1. intermetallic HfPd2Ag2 (space group Cmmm, No. 65): DFT (PBEsol) bulk modulus B0 160 GPa
2. Eu2BiO (europium bismuth oxide) (space group I4/mcm, No. 140): r2SCAN+rVV10 bulk modulus B0 46 GPa
3. NaMo6Sb2 (space group I4/mmm): r2SCAN meta-GGA bulk modulus B0 115 GPa
4. intermetallic Tb2Ni2Zn (space group Immm, No. 71): r2SCAN meta-GGA bulk modulus B0 95 GPa
5. ilmenite-type ZnGeO3 (space group R-3): r2SCAN meta-GGA bulk modulus B0 196 GPa
6. Nb2S (niobium sulfide) (space group P4/nmm, No. 129): r2SCAN meta-GGA bulk modulus B0 75 GPa
7. Cd2ZnBeSe4 (cadmium zinc beryllium selenide) (space group I-4, No. 82): r2SCAN meta-GGA bulk modulus B0 61 GPa
8. ScTiN2 (scandium titanium nitride) (space group P6_3/mmc, No. 194): r2SCAN meta-GGA bulk modulus B0 244 GPa
9. Au3Ti6N4 (gold titanium nitride) (space group P-31m, No. 162): r2SCAN meta-GGA bulk modulus B0 195 GPa
10. Nb3AsS3 (space group P6_3/m, No. 176): r2SCAN meta-GGA bulk modulus B0 93 GPa
11. Sc3Ti3N5 (space group R3m): r2SCAN meta-GGA bulk modulus B0 214 GPa
12. Ni23RuO24 (nickel ruthenium oxide) (space group C2/m, No. 12): r2SCAN+U bulk modulus B0 214 GPa
13. Sr3Al2P4 (strontium aluminum phosphide) (space group C2/c, No. 15): r2SCAN meta-GGA bulk modulus B0 56 GPa
14. Li9Ti20N30 (space group C2): r2SCAN meta-GGA bulk modulus B0 198 GPa
15. Mo2PdB2 (molybdenum palladium boride) (space group Pmmn, No. 59): r2SCAN meta-GGA bulk modulus B0 274 GPa
16. YbHgSn2P2 (ytterbium mercury tin phosphide) (space group P-3m1, No. 164): r2SCAN+rVV10 bulk modulus B0 39 GPa